Computed values

Compound & Case & Theory & Remark & QTAIM charge of the attacked Si center [e] & Bader charge q(N) of the leaving atom [e] \\
\hline
Si-rich a-SiN:H with 13 at.% H (Si$_{52}$N$_{56}$H$_{16}$ model) & reaction Si-N + HCl → Si-Cl + H-N of one molecule with one Si-N bond, at one 1.76 Å bond picked for a low product, with the attacked Si bonded to 1 H, 2 N and 1 Si, and the leaving N to 3 Si at angles of 119° and 125° to the bond, before the molecule comes & r²SCAN+rVV10 & the glass is a bond-switching model & 2.19 & -2.31 \\